[r2SCAN+rVV10//rev-vdW-DF2] the reaction Ru(cymene)* → Ru(cyclo[C(CH(CH2)(CH3))CHCHC(CH3)CHCH])* + H* on Ru(10-15), cymene: p-cymene (remark: the same calculation in rev-vdW-DF2 missed its lab check): E_a from the adsorbed reactant = 0.46 eV
[rev-vdW-DF2] reaction Mo(N(CH3)2)4* → Mo(N(CH3)2)3* + N(CH3)2* on Mo(110) precovered with 9.1 NH per nm², periodic surface cell of 1.75 square nanometres (remark: this method missed its lab check on clean surfaces' barriers; the layer rearranges into a higher form than its reference, and a lower one may exist; the barrier may be too high, as the path starts above the reactants' lowest state): E_a from the adsorbed reactant = 0.65 eV
[optB88-vdW//rev-vdW-DF2] the reaction RhO(EtCp)* → RhO* + (EtCp)* on Rh(211) (remark: the same calculation in rev-vdW-DF2 missed its lab check; a bond is so stretched that an adsorbate may be little more than its pieces; the saddle has no imaginary mode on a rigid slab; the barrier may be far too high, as the path may not begin at the reactant's lowest pose): E_a from the adsorbed reactant = 0.34 eV